DFT results

## ScNiP [Pnma], F interstitial defect
DFT-PBEsol results
binding energy of a single interstitial F atom: 1.00 eV
V(host + one F atom) − V(host): 12.7 Å³
change in total magnetization of the cell upon insertion of one F atom: 0.00 μ_B

## La2NiGa [P21/m], F interstitial defect
DFT-r2SCAN results
binding energy of a single interstitial F atom: 5.00 eV
V(host + one F atom) − V(host): 9.7 Å³
change in total magnetization of the cell upon insertion of one F atom: 0.00 μ_B

## WCo7 [P-6m2], F interstitial defect
DFT-r2SCAN results
binding energy of a single interstitial F atom: -0.66 eV
V(host + one F atom) − V(host): 17.7 Å³
change in total magnetization of the cell upon insertion of one F atom: 4.51 μ_B

## GaSi3C3N [Pm], F interstitial defect
DFT-r2SCAN results
remark: may include the filling of a band
binding energy of a single interstitial F atom: -1.69 eV